DFT results

amorphous HfO2 with 6.7 OH per nm², reaction Hf(NEtMe)4 → HfC12H32N4(H)* (in which the surface's O-H bond parts, with what it took from the surface in brackets; Hf(NEtMe)4 = tetrakis(ethylmethylamido)hafnium) at a full inhibitor layer of trimethoxy(propyl)silane (bound by Si(nPr)(OMe)3 + H* → SiC5H13O2* + CH4O; 2.5 per nm²), 1.19 nm² cell, gas at 10 Pa by transition-state theory on HSE06-D3(BJ)//r2SCAN+rVV10 (remark: not checked against measurements; an unconfirmed saddle; one patch of a glass that a learned potential made; other bonds change too; the product can fall back, so it assumes a further step that takes 1 s; with estimated vibrations) -> log10 of the net rate per site in s⁻¹ at 150 °C, ignoring competing reactions -25.9, log10 of the net rate per site in s⁻¹ at 250 °C, ignoring competing reactions -24.2, log10 of the net rate per site in s⁻¹ at 350 °C, ignoring competing reactions -23.6
amorphous hydrogenated silicon carbonitride (a-SiCN:H) containing 39 at.% hydrogen (Si36N22C28H54 model), reaction Si-C + NH3 → Si-NH2 + H-C of one molecule with one Si-C bond, attack on Si bonded to 1 N and 3 C, cleaving one typical 1.85 Å bond to C that carries 1 H and 3 Si, at 104°, 111° and 116° to that bond by rev-vdW-DF2 on r2SCAN+rVV10 geometries (remark: the same calculation in r2SCAN+rVV10 missed its lab check on reaction energies; the glass is a bond-switching model; other bonds change too) -> ΔEr with respect to the isolated gas molecule and the empty glass host (exothermic if < 0) 1.73 eV